DFT results

Pt2 S7 Sn2 Te1 in Cm / DFT-PBEsol / lowest optical phonon at the zone centre (negative if imaginary) 65.79 cm⁻¹
Pd2InAl in P63/mmc / MACE-MPA-0 (machine-learned potential) / lowest optical phonon at the zone centre (negative if imaginary) 62.06 cm⁻¹
Ba1 Cu1 In1 Zn1 in R3m / DFT-PBEsol / lowest optical phonon at the zone centre (negative if imaginary) 52.20 cm⁻¹
alpha-quartz silicon dioxide, sheared by +6.75% between the [11̄00] and [0001] axes / non-SCC DFTB (tight binding) / lowest optical phonon at the zone centre (negative if imaginary) 75.13 cm⁻¹
Li3 Nb1 Se2 Te2 in Cmm2 / MACE-MPA-0 (machine-learned potential) / lowest optical phonon at the zone centre (negative if imaginary) 42.12 cm⁻¹
HfZrSe3Te in P3m1 / rVV10 / lowest optical phonon at the zone centre (negative if imaginary) 22.11 cm⁻¹
YMgGa in P63mc, at 4 GPa / PET-OMat-S (machine-learned potential) / lowest optical phonon at the zone centre (negative if imaginary) 84.55 cm⁻¹
H1 Na1 Te1 Zn1 in R3̄m / DFT-PBEsol / lowest optical phonon at the zone centre (negative if imaginary) 39.06 cm⁻¹ / mean electronic relative permittivity 6.122 / long-wavelength refractive index (mean over directions) 2.474 / birefringence (extraordinary less ordinary index) -0.440
InAlTe3 in P21/m, +1.2% shear strain between [010] and [001] / HSE06+D3 / lowest optical phonon at the zone centre (negative if imaginary) 12.20 cm⁻¹
layered lithium niobite / DFT (LDA) / lowest optical phonon at the zone centre (negative if imaginary) 74.08 cm⁻¹ / mean electronic relative permittivity 8.525 / long-wavelength refractive index (mean over directions) 2.920
Zr2NbTe2 in I4/mmm / vdW-DF2 / lowest optical phonon at the zone centre (negative if imaginary) 43.62 cm⁻¹
Au2 Nb1 Zr5 in P4̄m2 / DFT-r2SCAN / lowest optical phonon at the zone centre (negative if imaginary) 88.23 cm⁻¹
Ag1 Cu1 Ga2 O4 in P6̄m2, at a pressure of 3 GPa / DFT-PBEsol / lowest optical phonon at the zone centre (negative if imaginary) 43.39 cm⁻¹
Ga4 S1 Se3 in P6₃mc, biaxially strained by +2.4% in the (0001) plane / r2SCAN+D3(BJ) / lowest optical phonon at the zone centre (negative if imaginary) 13.04 cm⁻¹
La2 Se1 Sn1 in P4/mmm / DFT-HSE06 / lowest optical phonon at the zone centre (negative if imaginary) 64.55 cm⁻¹
Au1 Cu1 Ge2 La2 in P3m1 / PET-OMAD-S (machine-learned potential) / lowest optical phonon at the zone centre (negative if imaginary) 69.79 cm⁻¹